formula	case	functional	remark	mean position above E$_{v}$ of the Zr d level in the conduction band [eV]	bottom of the Zr d level in the conduction band, measured from the valence band maximum [eV]	highest energy of the Zr d manifold in the CB relative to the VB edge [eV]	Zr d-level filling in the conduction band [%]	Zr character of the Zr d level in the conduction band [%]
α-Ga$_{2}$O$_{3}$:Zr (R-3c) with Zr_Ga on 3.12% of Ga sites, 1.3×10²¹ cm⁻³	periodic array of neutral dopants, at the undoped r2SCAN lattice, no spin-orbit coupling	DFT (r2SCAN)	not checked against measurements	5.53	5.41	5.70	0.0	68
Zn2SnO4 (P4122) with Zr on 12.5% of the Sn sites (1.5×10²¹ cm⁻³)	periodic array of neutral dopants, at the undoped r2SCAN lattice, no spin-orbit coupling	DFT (r2SCAN)	not checked against measurements	5.18	4.64	5.57	0.0	56